Calculated properties

InPdZn11 [C2/m, No. 12] | r²SCAN | mean Bader basin volume V_Bader of Pd 18.1 Å³ | mean Bader basin volume V_Bader of Zn 14.7 Å³ | mean Bader basin volume V_Bader of In 22.1 Å³
Co2CuMnN [P4/mmm, No. 123] | r²SCAN | mean Bader basin volume V_Bader of Mn 10.2 Å³ | mean Bader basin volume V_Bader of Co 10.9 Å³ | mean Bader basin volume V_Bader of Cu 13.8 Å³ | mean Bader basin volume V_Bader of N 8.2 Å³
ClORb4 [C2/c, No. 15] | r²SCAN+rVV10 | mean Bader basin volume V_Bader of Rb 45.9 Å³ | mean Bader basin volume V_Bader of O 23.6 Å³ | mean Bader basin volume V_Bader of Cl 44.1 Å³
AgBr6Sb [P4_2/m, No. 84] | r²SCAN+rVV10 | mean Bader basin volume V_Bader of Ag 20.5 Å³ | mean Bader basin volume V_Bader of Sb 15.2 Å³ | mean Bader basin volume V_Bader of Br 33.5 Å³